formula	system	theory	result
gaseous Si(vinyl)Cl	name: chloro(vinyl)silicon	ωB97M-V//ωB97X-D3(BJ)	change in the cation's energy on relaxing from the neutral's geometry -0.43 eV; change in the anion's energy on relaxing from the neutral's geometry -0.25 eV
gaseous InMe3(NHMe2)	name: (dimethylamine)trimethylindium	ωB97M-V//ωB97X-D3(BJ)	change in the cation's energy on relaxing from the neutral's geometry -1.05 eV
gaseous TeMeCl	name: chloro(methyl)tellurium	ωB97M-V//ωB97X-D3(BJ)	change in the cation's energy on relaxing from the neutral's geometry -0.06 eV; change in the anion's energy on relaxing from the neutral's geometry -1.10 eV
gaseous Mn(iPr-amd)	name: (N,N'-diisopropylacetamidinato)manganese	ωB97M-V//ωB97X-D3(BJ)	change in the cation's energy on relaxing from the neutral's geometry -0.25 eV; change in the anion's energy on relaxing from the neutral's geometry -0.10 eV
gaseous SnMe2I	name: iododimethyltin	ωB97M-V//ωB97X-D3(BJ)	change in the cation's energy on relaxing from the neutral's geometry -0.89 eV; change in the anion's energy on relaxing from the neutral's geometry -0.73 eV
gaseous SiFCl2Br	name: bromodichlorofluorosilane	ωB97M-V//ωB97X-D3(BJ)	change in the cation's energy on relaxing from the neutral's geometry -0.46 eV
gaseous GeH2(iPr)	name: dihydrido(isopropyl)germanium	ωB97M-V//ωB97X-D3(BJ)	change in the cation's energy on relaxing from the neutral's geometry -0.86 eV; change in the anion's energy on relaxing from the neutral's geometry -0.58 eV
gaseous Si(CF3)F	name: fluoro(trifluoromethyl)silicon	ωB97M-V//ωB97X-D3(BJ)	change in the cation's energy on relaxing from the neutral's geometry -0.58 eV; change in the anion's energy on relaxing from the neutral's geometry -0.18 eV